At the DFT-r2SCAN level, a neutral Ga-on-As antisite (site 2 of 2) in In6GaP5As2 [Cm] (42-atom cell) shows a mean outward shift of the defect site's first shell of neighbours of -0.011 Å and a largest shift of a host atom of 0.115 Å.
At the DFT-r2SCAN level, a V_W^{0} center (next to 12 Co, 1 Nb and 3 Ta) in TaNbW2Co8 [P3m1] (simulation box of 36 atoms) shows a mean outward shift of the defect site's first shell of neighbours of -0.032 Å and a largest shift of a host atom of 0.137 Å.
According to DFT-r2SCAN, a neutral Ir-on-Al antisite in VIrCoAl [F-43m] (32-atom cell) has a mean outward shift of the defect site's first shell of neighbours of 0.046 Å and a largest shift of a host atom of 0.092 Å.
According to DFT-r2SCAN, a neutral Cd-on-Na antisite in Na2CdBr4 [Cmmm] (28-atom cell) has a mean outward shift of the defect site's first shell of neighbours of 0.073 Å and a largest shift of a host atom of 0.084 Å.
At the DFT-r2SCAN level, a V_Cr^{0} center in CrMn5Fe2 [I4/mmm] (simulation box of 32 atoms) (remark: doubtful: the cell may not be fully relaxed) shows a mean outward shift of the defect site's first shell of neighbours of -0.064 Å and a largest shift of a host atom of 0.225 Å.
According to DFT-r2SCAN, a V_Cu^{0} center in Ti2CuAl [Pmmm] (simulation box of 32 atoms) has a mean outward shift of the defect site's first shell of neighbours of 0.017 Å and a largest shift of a host atom of 0.170 Å.
According to DFT-r2SCAN, a V_Ca^{0} center in CaHfO3 [Imma] (simulation box of 30 atoms) has a mean outward shift of the defect site's first shell of neighbours of 0.179 Å and a largest shift of a host atom of 0.190 Å.
According to DFT-PBEsol, a Gd_Sr^{0} center in Sr2GdRuO6 [P21/c] (simulation box of 40 atoms) (remark: not the ground state) has a mean outward shift of the defect site's first shell of neighbours of -0.136 Å and a largest shift of a host atom of 0.252 Å.
According to DFT-r2SCAN, a W_Cr^{0} center in WCr4Al [F-43m] (simulation box of 24 atoms) has a mean outward shift of the defect site's first shell of neighbours of 0.060 Å and a largest shift of a host atom of 0.063 Å.
According to DFT-r2SCAN, a V_O^{0} center (next to 2 Lu and 2 Ti) in Lu2TiO5 [P21/m] (simulation box of 32 atoms) has a mean outward shift of the defect site's first shell of neighbours of 0.078 Å and a largest shift of a host atom of 0.144 Å.
According to DFT-r2SCAN, a V_Mo^{0} center in MoSi3C4 [Pmm2] (simulation box of 32 atoms) has a mean outward shift of the defect site's first shell of neighbours of 0.095 Å and a largest shift of a host atom of 0.196 Å.
At the DFT-r2SCAN level, a neutral Ru vacancy (next to 1 Ag, 9 Al and 4 Ru) in Ru2NiAgAl6 [Amm2] (30-atom cell) shows a mean outward shift of the defect site's first shell of neighbours of -0.044 Å and a largest shift of a host atom of 0.217 Å.